Calculated properties

Compound; Symmetry; Method; Computed VBM–CBM gap [eV]; experimental value
NiPdSe; Pnma; HSE06; 0.00; -
Ba4PbCl10; R-3m; HSE06; 5.51; -
La3GaP; C2/m; r2SCAN+rVV10; 0.00; -
LiCr(PO4)(OH); P-1; HSE06; 4.78; -
C12H16Cl2N2Si; P-1; HSE06; 4.52; -
NaHgCdF6; Pc; HSE06; 1.85; -
Na2SrNpO4; P2/m; HSE06; 3.02; -
La4N2S3; C2/m; HSE06; 2.17; -
La2InF2; I4/mmm; r²SCAN; 0.00; -
C15H9NO2; P-1; HSE06; 1.63; -
C20H14O2S2; C2/c; r2SCAN+rVV10; 2.37; -
Ta4SiTe4; Pbam; HSE06; 0.00; -
CsOH·2H2O; Pca2_1; HSE06; 6.43; -
SnSe; Fmm2; r2SCAN+rVV10; 0.00; SnSe (B29, Pnma): band gap = 0.88 eV
SrNiN; Pnma; r²SCAN; 0.00; -
CsNS2O4F2; P2_1/c; r²SCAN; 6.56; -